According to PBEsol ΔSCF on r2SCAN+rVV10 geometries, a surface Ru atom (bonded to O and 9 Ru, and to Mo of the adsorbate; 1.2 Å below the adsorbate-free surface's top heavy atom; one of 3 alike) beside reacted MoCl5 (split into Cl4Mo (on Ru) and Cl (on Ru)) on O(2×2)/Ru(0001) surface with hcp-site O at 1/4 ML coverage (areal coverage of 0.99 per square nanometer) (remark: its lab check passed, but had no case like this; other products may be lower) has a Ru 3d5/2 core-electron binding energy (CEBE) from E_F on a scale anchored to one measured line of 280.09 eV and a ΔE_B(Ru 3d5/2) relative to the substrate line of 0.10 eV.